Computed values

At the PET-OMat-S (machine-learned potential) level, cubic LuYOsMg in F-43m (+1.6% [110] uniaxial strain) shows an E(ε) − E(0) of 1.373 meV/atom and a longitudinal stress in uniaxial tension (+) or compression (−) of 1.301 GPa. According to PBE+D3(BJ), trigonal ordered W0.5Mo0.5Se1.5Te0.5 in P3m1 (-4.5% [1-100] uniaxial strain) has an E(ε) − E(0) of 25.04 meV/atom and a longitudinal stress in uniaxial tension (+) or compression (−) of -8.738 GPa. At the SCAN level, a sheet of C (+1.2% uniaxial strain in its plane, at right angles to a shortest lattice vector) shows an E(ε) − E(0) of 3.769 meV/atom and a 2D uniaxial stress σ (positive in tension) of 4.229 N/m. According to PET-OMAD-S (machine-learned potential), trigonal Cd6SeSTe4 in P3 (-1.2% [1-100] uniaxial strain) has an E(ε) − E(0) of 0.529 meV/atom and a longitudinal stress in uniaxial tension (+) or compression (−) of -0.461 GPa. At the SevenNet-l3i5 (machine-learned potential) level, dyscrasite (Ag3Sb) in Pmm2 (-1.6% [100] uniaxial strain) (remark: doubtful: it relaxed to a cell whose proportions differ from the given one's by over 8%) shows an E(ε) − E(0) of 0.206 meV/atom and a longitudinal stress in uniaxial tension (+) or compression (−) of -0.209 GPa. At the GGA-PBEsol level, tetragonal Pd6AlBi in P4/mmm (-0.5% [001] uniaxial strain) shows an E(ε) − E(0) of 0.134 meV/atom and a longitudinal stress in uniaxial tension (+) or compression (−) of -0.586 GPa. At the rigid-ion Morse (force field) level, rhombohedral ordered ZnSn0.5Ge0.5O3 in R3 (+1.6% biaxial strain in (10-10), no Poisson relaxation) shows an E(ε) − E(0) of 7.713 meV/atom and a mean biaxial stress (tension positive) of 7.274 GPa. At the PET-OMat-S+D3(BJ) (machine-learned potential) level, tetragonal ordered Ba0.5Sr0.5ZrO3 in P4/mmm (ε_biax = +1.2% in the (001) plane) shows an E(ε) − E(0) of 4.418 meV/atom and a mean biaxial stress (tension positive) of 3.943 GPa. At the PBE+D3(BJ) level, monoclinic ordered Cd0.5Hg0.5S0.25Te0.75 in Pm (ε_biax = +1.2% in the (100) plane) shows an E(ε) − E(0) of 0.939 meV/atom and a mean biaxial stress (tension positive) of 0.402 GPa. According to MACE-MPA-0 (machine-learned potential), orthorhombic Ba2TiPbO6 in Amm2 (+1.5% biaxial strain in (001), no Poisson relaxation) has an E(ε) − E(0) of 4.927 meV/atom and a mean biaxial stress (tension positive) of 3.287 GPa. According to PET-OMat-S+D3(BJ) (machine-learned potential), MgCdZnS3 in P3m1 (+2.4% biaxial strain in the (0001) plane, other dimensions held) has an E(ε) − E(0) of 10.92 meV/atom and a mean biaxial stress (tension positive) of 3.106 GPa. According to MACE-MPA-0 (machine-learned potential), trigonal Al2InGa3Sb6 in P31m (ε_biax = +2.4% in the (0001) plane) has an E(ε) − E(0) of 10.90 meV/atom and a mean biaxial stress (tension positive) of 2.275 GPa. At the PET-OMAD-S (machine-learned potential) level, orthorhombic Si2GeO6 in C222 (-2.4% biaxial strain in (001), no Poisson relaxation) shows an E(ε) − E(0) of 12.64 meV/atom and a mean biaxial stress (tension positive) of -5.922 GPa. According to MEAM (force field), orthorhombic MnCoNi2 in Pmmm (uniaxially strained by -3% along [100], zero transverse strain) has an E(ε) − E(0) of 10.50 meV/atom and a longitudinal stress in uniaxial tension (+) or compression (−) of -10.43 GPa. At the PET-OMat-S (machine-learned potential) level, InGa3P4 in R3m (+1.2% uniaxial strain along [1-100]) shows an E(ε) − E(0) of 1.086 meV/atom and a longitudinal stress in uniaxial tension (+) or compression (−) of 1.294 GPa. According to GGA-PBEsol, rock-salt lead selenide (ε_biax = +1.6% in the (110) plane) has an E(ε) − E(0) of 4.078 meV/atom and a mean biaxial stress (tension positive) of 1.539 GPa.